Calculated properties

LAK gives AlB2-type niobium diboride (P6/mmm) a volume of 9.4 Å³ per atom.
In the lab, NaIO4 (I41/a) shows a refractive index of 1.705 (H0_4, tetragonal, at 589 nm, in the basal plane). DFT-PBEsol predicts that scheelite-type NaIO4 (I41/a) (remark: of the electrons alone, at long wavelengths) has a refractive index of 1.82 and a birefringence of 0.0675.
Experimentally, KCoF3 (Pm-3m) has a = 4.069 Å (perovskite, 298 K, cubic or pseudocubic cell). DFT (LDA) gives perovskite potassium cobalt fluoride a lattice constant a of 3.942 Å.
vdW-DF2 predicts that MnP-type chromium arsenide has a bulk modulus of 80 GPa.